DFT results

crystal & space group & system & method & remark & result \\
\hline
monoclinic Zn$_2$Cd$_2$TeS$_3$ & Cm, no. 8 & - & r2SCAN meta-GGA & - & hole mass (harmonic mean over directions) 0.313 m_e \\
cubic ZnCdCs$_2$F$_6$ & Fm-3m, no. 225 & - & r2SCAN meta-GGA & doubtful & hole mass (harmonic mean over directions) 1.134 m_e \\
MgAg2SnS4 & P-42m & - & r2SCAN meta-GGA & - & hole mass (harmonic mean over directions) 0.483 m_e \\
monoclinic FeCaSrN$_2$ & C2/m, no. 12 & uniaxial strain ε = -2.25% along [100] & r2SCAN meta-GGA & - & hole mass (harmonic mean over directions) 2.074 m_e; largest spin moment on one atom 2.823 μB; energy relative to the unstrained cell 1.142 meV/atom; uniaxial stress, positive in tension -0.744 GPa \\